Computed values

With r²SCAN, we obtain for the amorphous Si<sub>0.6</sub>B<sub>0.4</sub>O<sub>0.72</sub>N<sub>0.72</sub>–4H-SiC interface (remark: a learned potential made the glass) a density of the insulating layer of 2.276 g/cm^3 and a relative permittivity of the insulating film at optical frequencies of 2.760.

Calculations on the amorphous Si<sub>0.6</sub>Nb<sub>0.4</sub>O<sub>2.2</sub>–GaN interface with r²SCAN (remark: a learned potential made the glass) yield a density of the insulating layer of 2.787 g/cm^3 and a relative permittivity of the insulating film at optical frequencies of 2.722.

With r²SCAN, we obtain for amorphous Si0.6Ti0.4O1.22N0.52 on GaN (remark: a learned potential made the glass) a density of the insulating layer of 2.702 g/cm^3 and a relative permittivity of the insulating film at optical frequencies of 3.444.

Calculations on amorphous Ta2O5 on Ga2AsSb with r²SCAN (remark: a learned potential made the glass; this method failed its lab check) yield a density of the insulating layer of 6.855 g/cm^3 and a relative permittivity of the insulating film at optical frequencies of 3.909.